DFT results

single BN sheet placed on a single polar sheet of CuInP2Se6, (√7×√7)R19° on (1×1), polar layer strained to fit, with BN on its Cu-free face and its dipole pointing away from that face
functional: rev-vdW-DF2
remark: not checked against measurements
E_VBM(BN) − E_VBM(polar layer): -0.102 eV
valence band edge Ev of BN referenced to the vacuum level beneath the polar layer: -5.876 eV

amorphous Al2O3 on amorphous Si3N4, interface number 1
functional: r²SCAN
remark: one small model of the interface; the same calculation in HSE06 missed its lab check
valence-band-edge difference, amorphous Si3N4 minus amorphous Al2O3: 2.41 eV
CBO, CBM of a-Al2O3 minus CBM of a-Si3N4: -1.59 eV

a stack of SiO2 on 4H-SiC(11-20), interface 2
functional: TASK
remark: one small model of the interface; the same calculation in HSE06 missed its lab check
valence band offset (VBM of 4H-SiC less that of amorphous SiO2): 1.92 eV
conduction band offset (CBM of amorphous SiO2 less that of 4H-SiC): 3.62 eV

single WS2 sheet placed on a single polar sheet of CuInP2S6, 2×2/1×1 interface, polar sheet strained to commensurability, its P toward WS2, Cu-side contact
functional: rev-vdW-DF2
remark: not checked against measurements
E_VBM(WS2) − E_VBM(polar layer): 0.246 eV
valence band edge Ev of WS2 referenced to the vacuum level beneath the polar layer: -6.348 eV
ΔEC (WS2 − polar layer): 0.788 eV
WS2 CB edge vs. vacuum below the polar layer: -4.460 eV